1. MoTa5 (C2/m, monoclinic): LDA calculated electronic band gap 0.00 eV
2. VAsO5 (P4/nmm): MN12-SX calculated electronic band gap 3.77 eV
3. LuKSe2 (P-3m1, trigonal), (10-10) plane strained biaxially by -1%: RS-DDH calculated electronic band gap 3.27 eV
4. AlW (P-1, triclinic), in the WPt lattice: HSE06 calculated electronic band gap 0.00 eV
5. Al8CoFeTi2 (I4/mmm, tetragonal), in the Mn2FeCoAl8 lattice: AM05 calculated electronic band gap 0.00 eV
6. SnBe2GeAs4 (I-4, tetragonal), (001) plane strained biaxially by +2%: RS-DDH calculated electronic band gap 1.11 eV
7. ZnMg5O6 (P4/mmm, tetragonal): WC calculated electronic band gap 2.82 eV
8. LaAgAu2 (I4/mmm): PBEsol calculated electronic band gap 0.00 eV
9. RhAgSe2 (R-3m, rhombohedral): HSE06 calculated electronic band gap 0.50 eV
10. B5PAsSb3 (R3m, rhombohedral), (10-10) plane strained biaxially by -0.75%: PBEsol calculated electronic band gap 0.36 eV
11. AlIn3As2Sb2 (P3m1, trigonal), -1% uniaxial strain parallel to [0001]: HSE06 calculated electronic band gap 0.00 eV
12. RbIF (I4/mmm, tetragonal): LAK calculated electronic band gap 1.98 eV
13. Al3GaAs2Sb2 (P3m1, trigonal), applied [0001]–[11-20] shear of +2.25%: HSE06 calculated electronic band gap 0.41 eV
14. BeCdSSe (Pmn2_1, orthorhombic): RS-DDH calculated electronic band gap 3.23 eV
15. TaRhCoZn (I-4m2), at 20 GPa: r²SCAN+rVV10 calculated electronic band gap 0.00 eV
16. chromium monogermanide (P2_13, cubic), biaxially strained by +1.5% in the (001) plane, cell otherwise fixed: HISS calculated electronic band gap 0.00 eV
17. ScAlPAs (R3m): B1WC calculated electronic band gap 1.72 eV
18. AlLiIrZr (F-43m, cubic): HSE12s calculated electronic band gap 0.00 eV
19. ZrTiC (C2/m): HSE06 calculated electronic band gap 0.00 eV
20. Nb8Cr (I4/mmm): HSE06 calculated electronic band gap 0.00 eV
21. AlSc2CaO (P4/mmm, tetragonal): PBEsol calculated electronic band gap 0.00 eV
22. Ga2InBSb4 (R3m, rhombohedral): HISS calculated electronic band gap 0.00 eV
23. GaLa3Sc4O12 (P-1, triclinic): HSE06 calculated electronic band gap 4.52 eV
24. cadmium metaborate (Cccm, orthorhombic), +1.6% uniaxial strain parallel to [100]: PBEsol0+SOC calculated electronic band gap 5.58 eV